Sc$_{3}$TiVSi$_{5}$ (scandium titanium vanadium silicide) [Ama2, orthorhombic] by GGA-PBE -> energy of formation -0.71 eV per atom
Li$_{2}$TcBr$_{6}$ (lithium technetium bromide) [P$\bar{3}$1m, trigonal] by r2SCAN+rVV10 -> volume 24.2 Å³ per atom
Ca2PdAu [Amm2] by r²SCAN -> net moment 0.00 μB per atom
PdS (palladium sulfide) [P4$_{2}$/mmc, tetragonal] by r²SCAN -> density 6.10 g/cm³, energy above competing phases 8 meV/atom, cohesive energy 3.99 eV/atom [experimental value: PdS (P42/m): density = 6.6 g/cm³ (298 K), cohesive energy = 3.8 eV per atom]
chalcopyrite GaAgSe$_{2}$ by r2SCAN+D4 -> energy to give off solid Se 0.73 eV per atom
KMnVO$_{4}$ (potassium manganese vanadium oxide) [I$\bar{4}$, tetragonal], element: K by a learned potential, harmonic, on a structure that the potential relaxed and DFT didn't -> lowest optical phonon at Γ (negative if imaginary) by a learned potential 70 cm⁻¹, highest phonon at Γ without the LO shift by a learned potential 860 cm⁻¹, lowest phonon among the waves that double the cell (negative if imaginary) by a learned potential -27 cm⁻¹, most imaginary phonon (negative, or 0 if there is none) by a learned potential -27 cm⁻¹, top of the phonon spectrum by a learned potential 913 cm⁻¹
tetragonal MgF$_{2}$ by r²SCAN -> density 3.18 g/cm³, energy above competing phases -3803 meV/atom, cohesive energy 4.99 eV/atom [experimental value: density = 3.18 g/cm³ (Irtran 1), cohesive energy = 336.82 kcal/mol, or 4.8686 eV per atom (single crystal, atomization enthalpy at 298.15 K)]
SrMgC$_{4}$ (strontium magnesium carbide) [R32, rhombohedral] by HSE -> calculated band gap 3.59 eV
intermetallic UOs [I2$_{1}$3, cubic] by r²SCAN -> bulk modulus 240 GPa
Rh$_{2}$O$_{3}$ (rhodium oxide) [P3m1, trigonal] by DD-r2SCANH with spin-orbit coupling -> calculated band gap 1.78 eV [experimental value: Rh2O3 (I, R-3c): band gap = 1.4 eV]
Sr$_{7}$Fe$_{2}$Se$_{10}$ (strontium iron selenide) [C2/m, monoclinic] by r²SCAN -> energy of formation -1.79 eV per atom
ScUHf$_{2}$N$_{4}$ (scandium uranium hafnium nitride) [R3m, rhombohedral] by r²SCAN (remark: the magnetic order is undecided) -> largest atomic moment 1.58 μB, magnetisation 0.25 T, size of the spin polarisation at Fermi level 3 %, lead of parallel spins over the best other order 2 meV per magnetic atom
ReMgLaSrO$_{6}$ [P2$_{1}$, monoclinic] by r²SCAN (remark: the magnetic order is undecided) -> net moment 0.20 μB per atom
Pb2CoWO6 [C2/m] by r2SCAN+U -> volume 12.8 Å³ per atom
K$_{5}$Te$_{3}$ (potassium telluride) [I4/m, tetragonal] by r2SCAN+rVV10 -> bulk modulus 18 GPa
α-PbO2-type SnO2 [Pbcn] by r²SCAN -> density 7.03 g/cm³, cohesive energy 4.83 eV/atom [experimental value: SnO2 (phase not stated): density = 6950 kg/m³ (tetragonal); SnO2 (tetragonal, P42/mnm): cohesive energy = 4.7372 eV per atom (0 K)]
RbPN$_{2}$ [Fd$\bar{3}$m, cubic] by r²SCAN -> net moment 0.00 μB per atom
Rb$_{6}$Mn$_{7}$F$_{20}$ (rubidium manganese fluoride) [C2/m, monoclinic] by r2SCAN+U -> density 4.01 g/cm³, energy above competing phases 44 meV/atom
Hg$_{2}$Si$_{2}$O$_{5}$ [C2, monoclinic] by r2SCANh -> calculated band gap 4.22 eV
U$_{8}$P$_{3}$S$_{4}$ [R$\bar{3}$m, rhombohedral] by r²SCAN (remark: the magnetic order is undecided) -> largest atomic moment 2.40 μB, magnetisation 0.76 T, size of the spin polarisation at Fermi level 15 %, lead of parallel spins over the best other order 2 meV per magnetic atom
CeIr6Sb [Fm-3m] by r²SCAN -> volume 16.1 Å³ per atom
Cs$_{2}$MnS$_{2}$ (cesium manganese sulfide) [Ibam, orthorhombic] by r2SCAN+rVV10 -> energy of formation -1.37 eV per atom
BaBi2Te4 [R-3m] by rev-vdW-DF2 -> energy of formation -0.62 eV per atom
MgMnCl$_{4}$ (magnesium manganese chloride) [Fdd2, orthorhombic], transition: Néel by r2SCAN+U fit to orders -> Curie-Weiss temperature by the fit to orders -65 K, magnon bandwidth by the fit to orders 5 meV, magnon speed by the fit to orders 2.3 km/s
SrCa2P2 [P-3m1] by LAK -> calculated least direct gap 2.52 eV
Ce2UO5 [R-3m] by r2SCAN+U -> volume 15.1 Å³ per atom
MoBiI$_{4}$Br$_{2}$ [C2, monoclinic] by r2SCAN+rVV10 -> energy of formation -0.50 eV per atom
CoRhF6 [R-3], no spin by r²SCAN -> shear modulus 53 GPa, Young's modulus 130 GPa
CaMgGe [Pnma] by HSE -> calculated band gap 0.28 eV
CaIr$_{4}$B$_{4}$ (calcium iridium boride) [P4$_{2}$/n, tetragonal] by GGA-PBE -> net moment 0.00 μB per atom
Fe$_{2}$VO$_{5}$ (iron vanadium oxide) [P$\bar{1}$, triclinic] by r²SCAN -> volume 11.3 Å³ per atom
CoPtO$_{4}$ (cobalt platinum oxide) [P2/m, monoclinic] by r²SCAN -> net moment 0.17 μB per atom